CsH(100) on a BaAu2O4(112) substrate | r2SCAN+rVV10 with HSE06 band edges | VBO (CsH − BaAu2O4): 0.75 eV | CBO (CsH − BaAu2O4): 0.97 eV
HfN(100)/Pt5Se4(001) interface | r2SCAN+rVV10 | work of separation per unit area: 2.22 J/m² | shortest nearest-neighbour distance across the interface: 2.70 angstrom | ΔΦ (HfN relative to Pt5Se4): -3.17 eV
KTaO3/BiLu0.5Sc0.5O3 heterojunction on a (001) KTaO3 substrate | a dielectric-dependent hybrid with spin–orbit coupling (remark: this method failed a lab check: barrier for electrons) | CBO (BiLu0.5Sc0.5O3 − KTaO3): 0.887 eV
Pb(001)/tugarinovite-structured WO2(111) | r2SCAN+rVV10 | interface separation energy: 0.75 J/m² | work of adhesion (capped at twice the metal surface energy): 0.75 J/m² | contact angle θ: 52 degrees | interfacial spacing d: 2.24 angstrom
InSe(0001) [P-6m2] on a K2PdCl4(100) substrate | r2SCAN+rVV10 with HSE06 band edges | VBO (InSe − K2PdCl4): 0.47 eV | CBO (InSe − K2PdCl4): -1.48 eV
amorphous Si0.1Sn0.9O2/4H-SiC heterojunction | dielectric-dependent PBE0 (remark: a learned potential made the glass) | calculated E_g (insulator): 3.471 eV
amorphous Ti0.9Sc0.1O1.95 on Ge | dielectric-dependent PBE0 (remark: a learned potential made the glass; this method failed its lab check) | calculated E_g (insulator): 4.768 eV
Zn(10-10)–WSe2 monolayer interface | r2SCAN+rVV10 | shift of the vacuum level caused by the 2D overlayer: -0.026 eV